Calculated properties

Formula & System & Functional & Remark & Result \\
\hline
stack of two oppositely oriented MgBr$_{2}$ monolayers halfway between the AbC AcB and AbC BaC arrangements & sites labeled bottom to top, uppercase for anions and lowercase for cations & LDA & not checked against measurements & relative stacking energy (AbC AcB set to zero) 10.23 meV per unit cell; van der Waals gap (distance between facing atomic planes) 3.259 Å \\
a bilayer of PtSSe (Se-Pt-S from the bottom) on PtSSe (S-Pt-Se from the bottom) midway between AbC AcB and AbC BaC stacking & sites lettered from the bottom, anions in capitals & optB86b-vdW & not checked against measurements; sensitive to the choice of valence shells & relative stacking energy (AbC AcB set to zero) 24.51 meV per unit cell; van der Waals gap (distance between facing atomic planes) 3.097 Å \\
antiparallel bilayer of CdI2-type ZnBr2 on PtSe2 in AbC CbA stacking & sites labeled bottom to top, uppercase for anions and lowercase for cations, strained to the same lattice parameter & LDA & not checked against measurements & relative stacking energy (AbC AcB set to zero) 49.51 meV per unit cell; van der Waals gap (distance between facing atomic planes) 3.725 Å; electrostatic potential jump from the vacuum below to the vacuum above 108.8 mV \\
MgCl$_{2}$ layer stacked antiparallel on PtS$_{2}$ in the AbC CbA configuration & sites labeled bottom to top, uppercase for anions and lowercase for cations, strained to the same lattice parameter & r2SCAN+rVV10 & not checked against measurements & relative stacking energy (AbC AcB set to zero) 55.31 meV per unit cell; van der Waals gap (distance between facing atomic planes) 3.723 Å; electrostatic potential jump from the vacuum below to the vacuum above 59.9 mV \\
monolayer PtSSe on monolayer ZrS$_{2}$, S-Pt-Se from the bottom, in AbC CbA stacking & sites labeled bottom to top, uppercase for anions and lowercase for cations, strained to the same lattice parameter & LDA & not checked against measurements & relative stacking energy (AbC AcB set to zero) 73.71 meV per unit cell; van der Waals gap (distance between facing atomic planes) 3.388 Å; electrostatic potential jump from the vacuum below to the vacuum above 926.9 mV \\
an antiparallel bilayer of CdI2 in AbC CbA stacking & sites lettered from the bottom, anions in capitals & rev-vdW-DF2 & not checked against measurements; sensitive to the choice of valence shells & relative stacking energy (AbC AcB set to zero) 77.76 meV per unit cell; van der Waals gap (distance between facing atomic planes) 4.156 Å \\
SnSSe(S-Sn-Se)/HfSe$_{2}$, halfway between AbC AcB and AbC BaC, SnSSe on top and its atoms listed from the bottom & sites labeled bottom to top, uppercase for anions and lowercase for cations, strained to the same lattice parameter & optB86b-vdW & not checked against measurements; rough, as the gap is nearly or fully closed; sensitive to the choice of valence shells & relative stacking energy (AbC AcB set to zero) 19.61 meV per unit cell; van der Waals gap (distance between facing atomic planes) 3.120 Å \\
bilayer of BiTeBr (Te-Bi-Br from the bottom) in AbC BaC stacking & sites labeled bottom to top, uppercase for anions and lowercase for cations & optB86b-vdW & not checked against measurements; sensitive to the choice of valence shells & relative stacking energy (AbC AcB set to zero) -4.01 meV per unit cell; van der Waals gap (distance between facing atomic planes) 3.061 Å \\
a bilayer of SnSSe (S-Sn-Se from the bottom) on SnSe2 in AbC BaC stacking & sites lettered from the bottom, anions in capitals, strained to a common lattice & HSE06-D3(BJ) on r2SCAN+rVV10 geometries & not checked against measurements; sensitive to the layer spacing, which this method didn't relax & relative stacking energy (AbC AcB set to zero) -4.52 meV per unit cell \\
a bilayer of ZrSSe (Se-Zr-S from the bottom) on HfSe2 in AbC BaC stacking & sites lettered from the bottom, anions in capitals, strained to a common lattice & optB86b-vdW & not checked against measurements; sensitive to the choice of valence shells & relative stacking energy (AbC AcB set to zero) -0.14 meV per unit cell; van der Waals gap (distance between facing atomic planes) 3.095 Å \\
HfSSe(Se-Hf-S)/HfS$_{2}$, halfway between AbC AcB and AbC BaC, HfSSe on top and its atoms listed from the bottom & sites labeled bottom to top, uppercase for anions and lowercase for cations, strained to the same lattice parameter & rev-vdW-DF2 & not checked against measurements; sensitive to the choice of valence shells & relative stacking energy (AbC AcB set to zero) 13.74 meV per unit cell; van der Waals gap (distance between facing atomic planes) 3.159 Å \\
monolayer ZrSSe on monolayer PtSe$_{2}$, S-Zr-Se from the bottom, in AbC CbA stacking & sites labeled bottom to top, uppercase for anions and lowercase for cations, strained to the same lattice parameter & LDA & not checked against measurements & relative stacking energy (AbC AcB set to zero) 43.13 meV per unit cell; van der Waals gap (distance between facing atomic planes) 3.409 Å; electrostatic potential jump from the vacuum below to the vacuum above -374.3 mV \\